Calculated properties

| Formula | Case | Method | Remark | Result |
|---|---|---|---|---|
| clean (10-10)-oriented GaN surface | reaction Ga(CH3)3(g) → Ga(CH3)2* + CH3* (dissociative adsorption; Ga(CH3)2 goes to the N atom and CH3 to the Ga atom) at two bonded surface atoms (bare Ga and bare N), 1.32 nm² surface cell | RPBE//r2SCAN+rVV10 | not checked against measurements | adsorption energy of the reactant before it reacts (negative values mean binding) -0.15 eV; reaction energy with the separated reactants as the zero of energy, to the product -1.19 eV |
| amorphous In2O3 | In atom (bonded to 5 O; 2.68 Å from the defect) at interstitial H (charge -1; as H on metal; nearest metals In at 1.9 Å, In at 1.9 Å, In at 2.7 Å, In at 2.7 Å and In at 3.4 Å) | r²SCAN | such values missed their lab check, which had only other elements; a learned potential made the glass; usually not the lowest form at this charge; includes a lasting rearrangement of the glass | quadrupole coupling constant C_Q of ¹¹⁵In 192 MHz; quadrupolar asymmetry 0.01 |
| Hf/1T-SnS2 monolayer with one upper-face S monovacancy (one Hf atom, no substrate) | in the ground-state configuration | r2SCAN+rVV10 | a lower state that displaces an atom of the sheet isn't counted | Δz from the sheet mid-plane (positive upward) -0.11 Å; Bader charge on the Hf atom 2.09 e; Hirshfeld spin population of Hf, N↑ − N↓ 0.00 Bohr magnetons; net spin magnetization 0 Bohr magnetons; minimum Hf–S separation 2.41 Å; minimum Hf–Sn separation 3.18 Å |
| OH-terminated α-cristobalite SiO2(101) with 4.9 single Si-OH groups per nm² | band of the rock of CH2 bonded to two C (mixed with the rock of CH3 bonded to C; one mode per cell) at the reacting site after the step O-H* + Ru(EtCp)(dmpd) → O-Ru(EtCp)* + Hdmpd (dmpd = 2,4-dimethylpentadienyl), cell area 1.6 nm² | PBEsol | not checked against measurements; the product may have lower forms | IR intensity per cell from the dynamic dipole normal to the surface 5.2 km/mol |